atomic H adsorbed on Si-terminated CoSi2(111) precovered with 10.8 H per nm² (1.12 nm² cell) was studied in r²SCAN+rVV10//rev-vdW-DF2 (remark: the same calculation in rev-vdW-DF2 missed its lab check on clean surfaces), where its formation energy relative to H2(g) equals -0.33 eV and its ΔΔE_ads vs. clean surface (positive = weaker binding) equals 0.17 eV.